Simulation summary

EuAl2Ge2 (P-3m1) was studied in GGA-PBEsol, where its DOS within ~0.4 eV of EF equals 1.442 states/eV per atom, its degree of spin polarisation around EF equals 90.06 % and its largest single-site spin moment (m_max) equals 6.513 μ_B.